According to r2SCAN+rVV10 shifted to the HSE06 gap, C10H6Cl6CoN2 (space group P-4b2) has an ordinary refractive index at 589 nm of 1.88 and a refractive index at 589 nm for light polarized along c of 1.66.
According to r²SCAN, B1 La1 Pt3 (space group Imma) has an electron occupation of the 2p subshell per boron atom of 2.6 and a mean energy of the filled boron 2p states measured from the Fermi level of -4.92 eV.